Computed values

According to r2SCAN, La3GaSn6 (Cmmm) has a 400–700 nm absorption cross section per volume of a sphere in water in the small-particle limit of 16 μm²/μm³ and a 700–1350 nm absorption cross section per volume of a sphere in water in the small-particle limit of 4.5 μm²/μm³.
According to r2SCAN, YAlGe$_2$ (I4/mmm) has a 400–700 nm absorption cross section per volume of a sphere in water in the small-particle limit of 9.4 μm²/μm³ and a 700–1350 nm absorption cross section per volume of a sphere in water in the small-particle limit of 5.4 μm²/μm³.
At the r2SCAN level, Zn$_2$Sn$_2$As$_3$N (C2) shows a 400–700 nm absorption cross section per volume of a sphere in water in the small-particle limit of 8.3 μm²/μm³ and a 700–1350 nm absorption cross section per volume of a sphere in water in the small-particle limit of 1.7 μm²/μm³.
According to r2SCAN, CaAuZn$_2$Si (I4mm) has a 400–700 nm absorption cross section per volume of a sphere in water in the small-particle limit of 13 μm²/μm³ and a 700–1350 nm absorption cross section per volume of a sphere in water in the small-particle limit of 8.7 μm²/μm³.
At the r2SCAN level, TaFeRu$_2$ (P4/mmm) shows a 400–700 nm absorption cross section per volume of a sphere in water in the small-particle limit of 7.7 μm²/μm³ and a 700–1350 nm absorption cross section per volume of a sphere in water in the small-particle limit of 2.8 μm²/μm³.
According to r2SCAN, La$_2$In$_2$Sn (C2/m) has a 400–700 nm absorption cross section per volume of a sphere in water in the small-particle limit of 15 μm²/μm³ and a 700–1350 nm absorption cross section per volume of a sphere in water in the small-particle limit of 5.0 μm²/μm³.
At the r2SCAN level, Mg$_4$Cu$_3$ (P6/mmm) shows a 400–700 nm absorption cross section per volume of a sphere in water in the small-particle limit of 13 μm²/μm³ and a 700–1350 nm absorption cross section per volume of a sphere in water in the small-particle limit of 1.7 μm²/μm³.
According to r2SCAN, YSnGe$_2$ (P4/mmm) has a 400–700 nm absorption cross section per volume of a sphere in water in the small-particle limit of 11 μm²/μm³ and a 700–1350 nm absorption cross section per volume of a sphere in water in the small-particle limit of 2.4 μm²/μm³.
At the r2SCAN level, LaRuPd$_2$Ga$_4$ (R$\bar{3}$m) shows a 400–700 nm absorption cross section per volume of a sphere in water in the small-particle limit of 17 μm²/μm³ and a 700–1350 nm absorption cross section per volume of a sphere in water in the small-particle limit of 5.9 μm²/μm³.
At the r2SCAN level, Y$_2$AgZn$_7$ (P$\bar{4}$m2) shows a 400–700 nm absorption cross section per volume of a sphere in water in the small-particle limit of 29 μm²/μm³ and a 700–1350 nm absorption cross section per volume of a sphere in water in the small-particle limit of 3.1 μm²/μm³.
At the r2SCAN level, ZrMnGe2 (P4/nmm) shows a 400–700 nm absorption cross section per volume of a sphere in water in the small-particle limit of 12 μm²/μm³ and a 700–1350 nm absorption cross section per volume of a sphere in water in the small-particle limit of 4.3 μm²/μm³.
At the r2SCAN level, Ba$_2$Pd$_3$Sn$_4$Bi (P$\bar{4}$m2) shows a 400–700 nm absorption cross section per volume of a sphere in water in the small-particle limit of 21 μm²/μm³ and a 700–1350 nm absorption cross section per volume of a sphere in water in the small-particle limit of 6.2 μm²/μm³.
At the r2SCAN level, YCuGe$_2$ (P2$_1$/m) shows a 400–700 nm absorption cross section per volume of a sphere in water in the small-particle limit of 12 μm²/μm³ and a 700–1350 nm absorption cross section per volume of a sphere in water in the small-particle limit of 3.9 μm²/μm³.
According to r2SCAN, Y$_2$Ag$_2$Ga$_3$ (Cmcm) has a 400–700 nm absorption cross section per volume of a sphere in water in the small-particle limit of 19 μm²/μm³ and a 700–1350 nm absorption cross section per volume of a sphere in water in the small-particle limit of 7.1 μm²/μm³.
At the r2SCAN level, Rh2Ga (Pnma) shows a 400–700 nm absorption cross section per volume of a sphere in water in the small-particle limit of 14 μm²/μm³ and a 700–1350 nm absorption cross section per volume of a sphere in water in the small-particle limit of 3.2 μm²/μm³.
According to r2SCAN, Y$_2$Ir (Pnma) has a 400–700 nm absorption cross section per volume of a sphere in water in the small-particle limit of 16 μm²/μm³ and a 700–1350 nm absorption cross section per volume of a sphere in water in the small-particle limit of 5.9 μm²/μm³.
According to r2SCAN, L12 WCo$_3$ has a 400–700 nm absorption cross section per volume of a sphere in water in the small-particle limit of 6.6 μm²/μm³ and a 700–1350 nm absorption cross section per volume of a sphere in water in the small-particle limit of 1.8 μm²/μm³.
At the r2SCAN level, Pt$_3$CuSi$_5$ (C2/c) shows a 400–700 nm absorption cross section per volume of a sphere in water in the small-particle limit of 23 μm²/μm³ and a 700–1350 nm absorption cross section per volume of a sphere in water in the small-particle limit of 6.6 μm²/μm³.
According to r2SCAN, WC-type zirconium monotelluride has a 400–700 nm absorption cross section per volume of a sphere in water in the small-particle limit of 13 μm²/μm³ and a 700–1350 nm absorption cross section per volume of a sphere in water in the small-particle limit of 4.3 μm²/μm³.
At the r2SCAN level, PtZn$_4$ (I4/m) shows a 400–700 nm absorption cross section per volume of a sphere in water in the small-particle limit of 15 μm²/μm³ and a 700–1350 nm absorption cross section per volume of a sphere in water in the small-particle limit of 3.4 μm²/μm³.
According to r2SCAN, Ag$_8$Zn (I4/mmm) has a 400–700 nm absorption cross section per volume of a sphere in water in the small-particle limit of 47 μm²/μm³ and a 700–1350 nm absorption cross section per volume of a sphere in water in the small-particle limit of 0.48 μm²/μm³.
At the r2SCAN level, VRhGa2 (P4/mmm) shows a 400–700 nm absorption cross section per volume of a sphere in water in the small-particle limit of 14 μm²/μm³ and a 700–1350 nm absorption cross section per volume of a sphere in water in the small-particle limit of 3.8 μm²/μm³.
At the r2SCAN level, Ti$_2$Ir (I4/mmm) shows a 400–700 nm absorption cross section per volume of a sphere in water in the small-particle limit of 10 μm²/μm³ and a 700–1350 nm absorption cross section per volume of a sphere in water in the small-particle limit of 3.4 μm²/μm³.
According to r2SCAN, Sr$_2$CuZn$_2$ (C2/m) has a 400–700 nm absorption cross section per volume of a sphere in water in the small-particle limit of 36 μm²/μm³ and a 700–1350 nm absorption cross section per volume of a sphere in water in the small-particle limit of 5.0 μm²/μm³.